First-principles data

Crystal, Symmetry, System, Functional, Result, experiment
rhombohedral ordered CdS₀.₅Se₀.₅(11-20) surface, R3m, 8.4 Å slab, MACE-MPA-0 (machine-learned potential), surface energy 0.27 J m-2, -
cubic sodium tungstate, -, "Nb substituting for W, on 1 of 4 sublattice sites", PBE, a 9.272 angstrom; average distance from the dopant site to its 4 nearest neighbors 1.865 angstrom; volumetric strain based on volume per atom 0.753 %, -
InGaNSb, P3m1, "(11-20) surface, 3.9 Å film", PET-OMat-S (machine-learned potential), surface energy 0.13 J m-2, -
rhombohedral InGaO₃(0001) surface, R-3, 9.4 Å slab, PBE+D3(BJ), surface energy 1.36 J m-2, -
4H-silver(0001) surface, P6₃/mmc, 11.9 Å slab, SCC-DFTB (tight binding), surface energy 1.07 J m-2, Ag (Fm-3m): mean surface energy = 1.14 J/m² (crystal-vapour)
MgBi2O6, P42/mnm, -, SevenNet-l3i5 (machine-learned potential), compression modulus 113 GPa, -
monoclinic InNbP₂Br₂, Pm, "free-standing 2D crystal, 2 monolayers", SevenNet-0+D3(BJ) (machine-learned potential), cleaving energy 0.30 J m-2, -
Al4GeO8, C2/m, -, rigid-ion Morse (force field), atomic volume 9.6 Å^3/atom, -
rhombohedral InAlO₃, R3c, "Pb substituting for In, on 1 of 8 sublattice sites", PBEsol, a 5.176 angstrom; unit cell dimension c 13.32 angstrom; average distance from the dopant site to its 6 nearest neighbors 2.336 angstrom; volumetric strain based on volume per atom 0.883 %, -
trigonal SnGe₂, P-3m1, "B substituting for Ge (next to 4 Ge), on 1 of 16 sublattice sites", PBEsol, electronic density of states near the Fermi level (within about 0.4 eV) 0.142 states/eV per atom, -
TiO2(B), C2/m, "(100) surface, 5.9 Å film", PBE, electron affinity (EA) 4.59 eV, TiO2 (phase not stated): electron affinity = 4.1 eV
IrAl3, P63/mmc, "(11-20) surface, 8.6 Å film", PBEsol, electronic density of states near the Fermi level (within about 0.2 eV) 0.293 states/eV per atom, -